HSE06-D3(BJ)//r2SCAN+rVV10 predicts that the etch step *Al + *OH + HF(g) → *Al-F + H2O(g) (HF turning OH into H2O) on hydroxylated (1-102) surface of α-Al2O3, with terminal and bridging OH at 4.1 and 4.1 nm⁻² respectively (1.22 nm² cell) (remark: not checked against measurements; a better way to the gas may need less; no saddle was found) has an overall energy barrier (largest increase from any state to a subsequent one, including desorption) of 1.73 eV.

rev-vdW-DF2//r2SCAN+rVV10 gives the etch step (*O)SiF3 + HF(g) + MeOH(g) → *OH + CH3OH(g) + SiF4(g) (HF breaking the last Si-O back bond, with MeOH as the proton's relay; once the site has reacted with 2 HF) on amorphous SiO2 with a surface OH concentration of 4.1 × 10¹⁴ cm⁻² (at the Si that starts bonded to F at 1.56, F at 1.57, F at 1.57 and O at 1.60 Å, whose 1.60 Å bond breaks, 1.45 nm² cell) (remark: r2SCAN+rVV10 missed its lab check on barriers; a better way to the gas may need less; a higher saddle may lie on the way; a lower path may exist; one patch of a glass that a learned potential made; one site of one small amorphous model; the saddle covers only a later part of the step; the surface is metastable, as it has a lower form) an overall energy barrier (largest increase from any state to a subsequent one, including desorption) of 1.41 eV.

RPBE//r2SCAN+rVV10 gives the ligand transfer F* + BCl3 → Cl* + BFCl2, which hands Cl to a top Mg atom (originally bonded to 5 F; already with 1 Cl in place of as many F) on MgF2(110) (1.58 nm² cell) (remark: r2SCAN+rVV10 missed its lab check on barriers; a lower path may exist; the product has a lower form) an overall barrier including desorption (largest rise from any state to a later one) of 1.04 eV.

HSE06-D3(BJ)//r2SCAN+rVV10 predicts that the ligand transfer F* + SiHCl(CH3)2 → Cl* + SiHF(CH3)2, which hands Cl to the added Zn atom (originally bonded to 5 F) on ZnF2(110) with an extra ZnF2 formula unit (1.65 nm² cell) (remark: r2SCAN+rVV10 missed its lab check on barriers; a more strongly bound state lies off this path; the product has a lower form) has an overall barrier including desorption (largest rise from any state to a later one) of 0.99 eV.

r2SCAN+rVV10 on rescaled rev-vdW-DF2 geometries predicts that N penetration into stepped Rh(211) (the most weakly bound atom of an adsorbed layer of 5.6 N atoms/nm² (4 per cell), with the others left on the surface, from its most stable site on the surface to that up to 2.15 Å deep) (remark: not checked against measurements; the slab may have a lower magnetic state; metastable, as a structure with two adatoms bonded lies lower) has an overall energy barrier without zero-point correction of 1.03 eV.

BEEF-vdW on rescaled rev-vdW-DF2 geometries predicts that H diffusion into the Si-terminated hexagonal MoSi2(10-11) surface (the most weakly bound atom of an adsorbed layer of 9.8 H atoms/nm² (7 per cell), with the others left on the surface, from its most stable site on the surface to that up to 2.15 Å deep) (remark: not checked against measurements) has an overall energy barrier without zero-point correction of 1.30 eV.

HSE06-D3(BJ)//r2SCAN+rVV10 predicts that the etch step (*Si)3SiH + OH(g) → (*Si)3Si• + H2O(g) (OH• taking H) on (111) surface of silicon with every outermost atom terminated by a single hydrogen atom (1.15 nm² cell) (remark: this method missed its lab check on barriers; a lower path may exist; no saddle was found; semilocal DFT tends to lower or remove radicals' barriers) has an overall energy barrier (largest increase from any state to a subsequent one, including desorption) of 0.15 eV.

rev-vdW-DF2//r2SCAN+rVV10 gives the ligand transfer F* + SnCl4 → Cl* + SnFCl3, which hands Cl to a top Hf atom (originally bonded to 5 F and 3 O) on HfO2(-111) (monoclinic, fluorinated surface, 18.3 F/nm²) (1.31 nm² cell) (remark: r2SCAN+rVV10 missed its lab check on barriers; a higher saddle may lie on the way; a lower path may exist; a more strongly bound state lies off this path; the saddle may be that of another motion; the starting site has a lower form; the surface is metastable, as it has a lower form) an overall barrier including desorption (largest rise from any state to a later one) of 1.14 eV.

rev-vdW-DF2 predicts that P migration toward the Al/Sc-terminated (111) face of Al3Sc from just beneath it (1.1 P atoms/nm², from its most stable site up to 2.15 Å deep to that on the surface) (remark: not checked against measurements; a host atom moved far off its site; metastable, as a structure with a displaced host atom lies over 1 eV lower; the saddle leads to a state with a displaced host atom) has an overall energy barrier without zero-point correction of 0.08 eV and a zero-point energy (ZPE) contribution to the activation barrier of -0.02 eV.

RPBE on rescaled rev-vdW-DF2 geometries predicts that B penetration into γ-TiAl through its Al-terminated (110) surface (indices of the four-atom cell, 1.5 B atoms/nm², from its most stable site up to 2.15 Å deep to that 2.15 to 5 Å deep) (remark: not checked against measurements; a whole plane shifted sideways, so it may depend on the slab's size) has an overall energy barrier without zero-point correction of 2.20 eV.

rev-vdW-DF2//r2SCAN+rVV10 gives the reaction O-H* + O-Zr(NEt2)3* → (O)2Zr(NEt2)2* + HNEt2 (later ligand exchange; following O-H* + Zr(NEt2)4 → O-Zr(NEt2)3* + HNEt2; the grafted Zr is bonded to two O of the surface) on hydroxylated m-ZrO2(-111) slab carrying 4.5 bridging OH groups per square nanometre (1.33 nm² cell) (remark: r2SCAN+rVV10 missed its lab check on barriers; other bonds change too; the path ends above the lowest product, and the step's own rise may be far lower) an overall energy barrier including desorption (largest rise from any state to a subsequent one) of 1.06 eV.

HSE06-D3(BJ)//r2SCAN+rVV10 gives the reaction OH* + tBuOH → OtBu* + H2O (surface group's replacement) on hydroxylated wurtzite ZnO(0001), OH_br density = 5.6 nm⁻² (br = bridging) (1.08 nm² cell) (remark: not checked against measurements; no saddle was found; the barrier from the intact adsorbed state is unknown; the polar slab has an unscreened field; the product isn't quite the equation's) an overall energy barrier including desorption (largest rise from any state to a later one) of 1.29 eV.

r2SCAN+rVV10 gives the reaction O-H* + O-SiH2(NEt2)* → (O)2SiH2* + HNEt2 (later ligand exchange; following O-H* + SiH2(NEt2)2 → O-SiH2(NEt2)* + HNEt2; the grafted Si is bonded to one O of the surface) on a-InGaZnO4 surface, OH coverage 6.9 nm⁻² (1.16 nm² cell) (remark: this method missed its lab check on barriers; may be largely strain; one patch of a glass that a learned potential made; the path ends above the lowest product, and the step's own rise may be far lower) an overall energy barrier including desorption (largest rise from any state to a later one) of 1.61 eV.

rev-vdW-DF2 predicts that diffusion of N toward the bulk at the Al/Ni-terminated NiAl(110) surface (the most weakly bound atom of an adsorbed layer of 10.0 N atoms/nm² (7 per cell), with the others left on the surface, from its most stable site on the surface to that up to 2.15 Å deep) (remark: not checked against measurements; the layer reconstructs the surface, and other reconstructions may be lower; metastable, as a structure with a displaced host atom lies over 1 eV lower) has an overall energy barrier without zero-point correction of 1.60 eV, a zero-point energy (ZPE) contribution to the activation barrier of -0.02 eV and a kinetic prefactor (300 °C) of 5.6e+12 s⁻¹.

HSE06-D3(BJ)//r2SCAN+rVV10 gives the ligand transfer F* + SiCl2(CH3)2 → Cl* + SiFCl(CH3)2, which hands Cl to a top Li atom (originally bonded to 5 F) on (100) facet of LiF (1.18 nm² cell) (remark: r2SCAN+rVV10 missed its lab check on barriers; a lower path may exist; the product has a lower form) an overall barrier including desorption (largest rise from any state to a later one) of 2.03 eV.

r2SCAN+rVV10 predicts that the ligand transfer F* + B(CH3)3 → CH3* + BF(CH3)2, which hands CH3 to a top Al atom (originally bonded to 5 F) on α-phase AlF3(11-20) (1.39 nm² cell) (remark: this method missed its lab check on barriers; a more strongly bound state lies off this path) has an overall barrier including desorption (largest rise from any state to a later one) of 0.98 eV.